α-quartz silicon dioxide, F–P complex (FO–PSi), charge -1, spin 1/2, about C1 symmetry, nucleus: O with 1 Si at 1.60 Å and 1 P at 1.74 Å, 1.74 Å from the atom with the most spin; PBEsol on HSE06 geometries (remark: this charge is never the stable one); isotropic ¹⁷O hyperfine coupling a -127 MHz; axial ¹⁷O hyperfine coupling b (A∥ = a + 2b) -17.4 MHz; quadrupole coupling eQVzz/h of ¹⁷O -5.76 MHz; net spin on the atom (in its Voronoi cell) 0.119 electrons